Calculated properties

Crystal & Symmetry & Theory & Remark & top zone-centre optical mode [1/cm] \\
\hline
Cs$_2$CuF$_4$ & Cmce & r²SCAN & without LO-TO splitting & 450 \\
CuGaZrSe$_3$ & Cmcm & r²SCAN & has imaginary modes; without LO-TO splitting & 232 \\
LuBiO$_4$ & C2/c & r²SCAN & without LO-TO splitting & 642 \\
FeCo$_4$Al$_5$ & P4/mmm & r²SCAN & without LO-TO splitting & 409 \\
Fe$_{15}$Ir & Pm$\bar{3}$m & r²SCAN & without LO-TO splitting & 306 \\
CH$_5$ClNO$_3$PZn & P2$_1$/c & r2SCAN+rVV10 & without LO-TO splitting & 3387 \\
LaRhTe & F$\bar{4}$3m & r2SCAN+rVV10 & without LO-TO splitting & 156 \\
Ba$_3$ScIrO$_6$ & R$\bar{3}$c & r²SCAN & without LO-TO splitting & 586 \\